Computed values

Ge1 Sb4 Si1 Zn2 (I-4) | mBEEF | formation energy -0.01 eV atom⁻¹
Ga1 Ir2 Zr1 (P4/mmm) | MACE-MPA-0 (machine-learned potential) | lowest zone-center optical phonon frequency (negative if imaginary) 58.16 cm⁻¹
Cu2 Ga2 La1 Y1 (P-3m1) | PET-MAD-S 1.6 (machine-learned potential) | bulk modulus B0 68 GPa
Pt1 Rh3 (P4/mmm) | HSE06 | formation energy -0.01 eV atom⁻¹
Bi2 O7 Si2 (C2/m) | MACE-MPA-0 (machine-learned potential) | formation energy -2.28 eV atom⁻¹
Ga1 Pd1 Sc1 (P-6m2) | BLYP | mean atomic volume 18.6 Å³/atom
Nb8 Ta3 W1 (C2/m) | PBEsol | mass density 11.72 g/cm3 | average distance from each atom to its closest neighbor 2.807 Å | a 9.222 Å | unit-cell parameter b 9.211 Å | c-axis length 5.426 Å | β (conventional cell) 115.4 deg
MgRuPdIn (F-43m), -0.8% biaxial strain in the (111) plane | HSE06 | calculated energy band gap 0.00 eV
Nb1 Ta5 Te6 (P-62m) | r2SCAN | formation energy 0.12 eV atom⁻¹
Ba2 H3 In3 Sn3 Sr1 (R3) | HSE06 | mean atomic volume 26.1 Å³/atom
Ge1 Pd5 (C2/m) | BEEF-vdW | formation energy -0.27 eV atom⁻¹
CeSn3O8 (Pm-3m) | optPBE-vdW (remark: doubtful: the gap is so narrow that the bands may be inverted) | conduction-band effective mass 0.15 m₀
C4 Hf1 Si1 Ta2 (P3m1) | RPA@r2SCAN | formation energy -0.07 eV atom⁻¹
Bi2Te3-type In2Te3 (R-3m), +2.4% uniaxial strain along [0001] | LDA (remark: without LO-TO splitting) | highest optical phonon frequency at Γ 148 cm⁻¹
Si3CSn2 (Imm2), -0.75% biaxial strain in the (100) plane | rVV10 | D(E) averaged from about 0.2 eV below to about 0.2 eV above EF 0.135 states/eV per atom
Hf2CuGe (P4/mmm) | PBEsol (remark: without LO-TO splitting) | highest optical phonon frequency at Γ 214 cm⁻¹